Calculated properties

When orthorhombic Li2SiS3 (Cmc21) (under 8 GPa) is calculated with PBEsol, the total (electronic + ionic) dielectric constant is 6.8. When K4HClBr2 (P2/m) is calculated with r2SCAN, the total (electronic + ionic) dielectric constant is 6.3.